Within PBEsol on r2SCAN geometries, interstitial Al in MoP [P-6m2] (remark: not checked against measurements) is found to have a solution energy of Al relative to bulk Al of 4.77 eV.